Computed values

Within optB88-vdW, Heusler SnPd2Hf is found to have a calculated band-gap energy of 0.00 eV. A neutral In vacancy (site 2 of 4) in In6N2P3As (space group Cm) (36-atom cell) was studied in DFT-r2SCAN, where its average outward displacement of the defect's nearest neighbors equals -0.734 Å and its greatest distance moved by any host atom equals 2.126 Å. Mg2HgZnS4 (space group P3m1) was studied in PET-MAD-S 1.6+D3(BJ) (machine-learned potential) (remark: without LO-TO splitting), where its maximum zone-center phonon frequency (no LO-TO splitting) equals 388 1/cm. Within DFT-r2SCAN, Hf_Ta (14-fold site) in trigonal intermetallic Ta3W2Mo4 (space group P-3m1, trigonal) (1 of 12 replaced) is found to have an a of 4.522 Å, a c of 8.332 Å, an average of the 14 shortest interatomic distances from the doping site of 2.982 Å and a relative variation of the volume per atom of 0.344 %. Within r2SCAN+rVV10, substitutional vanadium on the Sc site in thortveitite-type Sc2Si2O7 (1 of 8 replaced) is found to have a calculated occupied-unoccupied gap of 1.051 eV. Within DFT-PBEsol, rhombohedral intermetallic Ta5W2 (space group R-3m, rhombohedral) is found to have a density of states within about 0.4 eV of the Fermi energy of 0.955 states/eV per atom. V_Pd⁰ (6-fold site) in tetragonal ZnPd7As2Te2 (space group I4/mmm, tetragonal) (supercell of 24 atoms) was studied in DFT-r2SCAN, where its average outward displacement of the defect's nearest neighbors equals -0.100 Å and its greatest distance moved by any host atom equals 0.516 Å. Within optB86b-vdW, the trigonal TiW2SiC4 (11-20) surface (space group P3m1, trigonal) (film thickness 8.0 Å) (remark: doubtful: it includes the strain energy of another functional's geometry) is found to have a surface formation energy of 2.17 J/m^2. Within SCAN, La_Ca in tetragonal Ca2TeF2 (space group I4/mmm, tetragonal) (1 of 10 replaced) (remark: doubtful: it includes the strain energy of another functional's geometry) is found to have a substitution energy of 0.82 eV. the tetragonal intermetallic CuSn4 (101) surface (space group P4/nbm, tetragonal) (film thickness 4.3 Å) was studied in DFT-PBEsol, where its work function φ equals 4.36 eV. Cd_Pd (next to 2 Mg, 4 Mn and 6 Pd) in monoclinic intermetallic MgMn2Pd5 (space group C2/m, monoclinic) (1 of 20 replaced) was studied in DFT-PBEsol (remark: doubtful: it relaxed to a cell whose proportions differ from the given one's by over 8%), where its density of states within about 0.4 eV of the Fermi energy equals 0.483 states/eV per atom, its spin polarisation near the Fermi level equals 0.69 %, its total spin magnetic moment of the cell equals 0.398 Bohr magnetons and its max. atomic spin moment m_s equals 3.706 Bohr magnetons. Within DFT-r2SCAN, the monoclinic intermetallic TiAu9 (010) surface (space group C2/m, monoclinic) (film thickness 4.0 Å) is found to have a surface formation energy of 1.07 J/m^2.